Calculated properties

SCAN predicts that Sr<sub>2</sub>SiGeO<sub>6</sub> (Pmma) (m/n superlattice, m = 2, n = 2) has a hole effective mass m<sub>h</sub>* harmonically averaged over directions of 1.127 m₀ and an optical transition energy (median) of 11.24 eV.

r2SCAN meta-GGA gives LaCsS<sub>2</sub> (R-3m) (remark: doubtful) a hole effective mass m<sub>h</sub>* harmonically averaged over directions of 0.845 m₀.

PBEsol+D3(BJ) gives phosphonitrilic chloride (Cmc2<sub>1</sub>) (remark: doubtful) a hole effective mass m<sub>h</sub>* harmonically averaged over directions of 3.511 m₀.

r2SCAN meta-GGA predicts that B<sub>2</sub>AsP (P-4m2) (m/n superlattice, m = 1, n = 1) has a hole effective mass m<sub>h</sub>* harmonically averaged over directions of 0.243 m₀ and an optical transition energy (median) of 6.183 eV.

DFT (PBEsol) gives PtGeTe (P2<sub>1</sub>3) (remark: doubtful: the gap is so narrow that the bands may be inverted) a hole effective mass m<sub>h</sub>* harmonically averaged over directions of 0.190 m₀.

r2SCAN meta-GGA predicts that MgAsP (I212121) (1 + 1 superlattice) has a hole effective mass m<sub>h</sub>* harmonically averaged over directions of 0.341 m₀, a Voigt–Reuss–Hill shear modulus of 23.00 GPa, a Young's modulus (Voigt–Reuss–Hill average) of 59.02 GPa, a Poisson's ratio (Voigt–Reuss–Hill average) of 0.283, a longitudinal sound velocity v<sub>l</sub> (polycrystalline) of 4.895 km/s and a polycrystalline transverse sound velocity of 2.693 km/s.

r2SCAN meta-GGA predicts that AuLiP<sub>2</sub> (Cc) has a hole effective mass m<sub>h</sub>* harmonically averaged over directions of 0.329 m₀.

AK13 predicts that RbAgC2 (P42/mmc) (remark: doubtful) has a hole effective mass m<sub>h</sub>* harmonically averaged over directions of 1.423 m₀.

HSE06 hybrid DFT predicts that ZnHfO3 (R3c) (remark: doubtful) has a hole effective mass m<sub>h</sub>* harmonically averaged over directions of 2.527 m₀.

r2SCAN meta-GGA predicts that VBi<sub>2</sub>SbO<sub>8</sub> (I-4) (m/n superlattice, m = 1, n = 1) has a hole effective mass m<sub>h</sub>* harmonically averaged over directions of 1.262 m₀.

HISS gives ZnMgS<sub>2</sub> (P3m1) (m/n superlattice, m = 1, n = 1) a hole effective mass m<sub>h</sub>* harmonically averaged over directions of 0.544 m₀, a Voigt–Reuss–Hill shear modulus of 27.14 GPa, a Young's modulus (Voigt–Reuss–Hill average) of 72.13 GPa, a Poisson's ratio (Voigt–Reuss–Hill average) of 0.329, a longitudinal sound velocity v<sub>l</sub> (polycrystalline) of 5.923 km/s and a polycrystalline transverse sound velocity of 2.991 km/s.

DFT (PBEsol) predicts that yttrium fluoroselenide (C2/m) has a hole effective mass m<sub>h</sub>* harmonically averaged over directions of 0.786 m₀.